Calculated properties

monoclinic HfO2, oxygen–zirconium complex (O_i–Zr_Hf), charge 0, on the O site with 3 Hf at 2.04 to 2.14 Å, atom: Zr with 8 O at 2.08 to 2.31 Å, part of the defect by r2SCAN ΔSCF (remark: such values missed their lab check, which had only other elements) → initial-state component of the Zr 3d XPS chemical shift, referenced to zirconium substituting for hafnium in the 0 charge state 0.29 eV
methylated amorphous SiO2 (a model of SiOCH), with 2.8 Si-CH3 and 1.4 OH per nm², carrying the product of O-H* + Ru(dmbd)(CO)3 → O-Ru(CO)3(dmbd·H)*, reaction Ru(CO)3(dmbd·H)* + H2 → RuH(CO)3(dmbd·H)* + H* (with that H on an atom that held the fragment), 1.45 nm² surface unit cell, gas-phase pressure of 10 Pa by transition-state theory on r2SCAN+rVV10 (remark: not checked against measurements; one patch of a glass that a learned potential made; the slab may have a lower form; with estimated vibrations) → log10(ν / s⁻¹) of the reaction out of the adsorbed state at 250 °C 11.5, log10 of the forward rate constant from the adsorbed state (s⁻¹) at 250 °C 0.0